DFT results

Task: estimate the HSE06 multiphonon and radiative capture in SRH statistics result for 10-nm-thick Ca-doped Ga19In17N36.
Answer: log10 of the SRH lifetime -6.00 s